| Crystal | Symmetry | System | Theory | Remark | Highest zone-center phonon frequency [cm-1] |
|---|---|---|---|---|---|
| Sc5AgS8 | F-43m | - | PET-MAD-S 1.6 (machine-learned potential) | without LO-TO splitting | 364 |
| Ti2Bi | I4/mmm | - | r²SCAN | without LO-TO splitting | 270 |
| RuIn3 | P42/mnm | +0.8% uniaxial strain along [110] | MACE-MPA-0 (machine-learned potential) | without LO-TO splitting | 224 |
| Cd2Zn3S2Te3 | R3m | at 1.5 GPa | r²SCAN | without LO-TO splitting | 322 |
| CoNiZn2 | P4/mmm | - | HSE03 | without LO-TO splitting | 279 |
| RuPt | P4/mmm | - | r²SCAN | without LO-TO splitting | 204 |
| ThSe2Cl2 | C2/m | (001) plane strained biaxially by +3% | r2SCAN+D3(BJ) | without LO-TO splitting | 293 |
| Cs3FBr2 | P-3m1 | - | GGA-PBEsol | without LO-TO splitting | 166 |
| PbGe2Br6 | C2/m | - | LDA | doubtful: it relaxed to a cell whose proportions differ from the given one's by over 8%; without LO-TO splitting | 212 |
| weberite-type La3TaO7 | Cmcm | -2% [010] uniaxial strain | r²SCAN | without LO-TO splitting | 838 |
| Sr2AlSbO6 | I4/m | - | GGA-PBEsol | without LO-TO splitting | 786 |
| Cu2In3 | P-3m1 | with the lattice vectors of Ni2In3 | HSE06 | without LO-TO splitting | 208 |
| MgTi5 | P-6m2 | at a pressure of 10 GPa | r²SCAN | without LO-TO splitting | 322 |
| InAl3As3Bi | P3m1 | - | BEEF-vdW | without LO-TO splitting | 342 |
| Zr2Ni2AlSb | I-42d | - | r²SCAN | without LO-TO splitting | 329 |
| TaSi | I41md | - | HSE06 | without LO-TO splitting | 392 |
| ordered In0.4Ga0.6P0.8Sb0.2 | R3m | (0001) plane strained biaxially by +0.8% | GGA-PBEsol | without LO-TO splitting | 357 |
| CaAg3Ga | I4mm | - | PET-OMat-S (machine-learned potential) | without LO-TO splitting | 199 |
| K4GaBr5 | I4 | (001) plane strained biaxially by +3% | GGA-PBEsol | without LO-TO splitting | 131 |
| AgAcPH | P4/nmm | - | r²SCAN | without LO-TO splitting | 916 |
| In5Al2P4As3 | R3m | (0001) plane strained biaxially by +0.8% | PET-OMAD-S+D3(BJ) (machine-learned potential) | without LO-TO splitting | 439 |
| Y2ZnSnN4 | Pm | - | MACE-MPA-0+D3(BJ) (machine-learned potential) | without LO-TO splitting | 545 |
| TiMoAlN | P-6m2 | - | GGA-PBEsol | without LO-TO splitting | 606 |
| KMg4Bi3 | R-3m | - | PBEsol+D3 | without LO-TO splitting | 280 |